Q: What does PBEsol give for the Hf-W-Pt compound Hf₂W₃Pt [R3̄m]?
A: The elastic constant C33 is 412.6 GPa, the elastic constant C44 is 77.50 GPa, the Poisson's ratio (Hill average) is 0.327, the longitudinal speed of sound in a polycrystal is 4.542 km/s, the transverse speed of sound in a polycrystal is 2.303 km/s and the elastic Debye temperature is 295.7 K.